Simulation summary

Task: estimate the PBEsol on rescaled r²SCAN geometries result for interstitial He diffusion in iridium monosilicide (IrSi) (space group No. 62) (via a kick-out step in which He replaces a lattice Si atom) (remark: not checked against measurements; one hop wasn't confirmed by a DFT saddle, so a barrier may be higher).
Answer: migration barrier for diffusion along [010] (without zero-point energy) 1.07 eV and migration barrier for diffusion along [010] (with zero-point energy from r2SCAN) 1.01 eV